Calculated properties

bare (111)-oriented copper surface, surface Cu atom (bonded to 9 Cu, and to Cl and Al of the adsorbate; 0.1 Å above the adsorbate-free surface's top heavy atom; one of 2 alike) beside intact adsorbed AlCl3, at a coverage of 1.14/nm²; r2SCAN+rVV10; shortest bond length Cu-Cu: 2.52 Å; longest bond length Cu-Cu: 2.56 Å; bond length Cu-Cl (to the adsorbate): 2.52 Å; bond length Cu-Al (to the adsorbate): 2.66 Å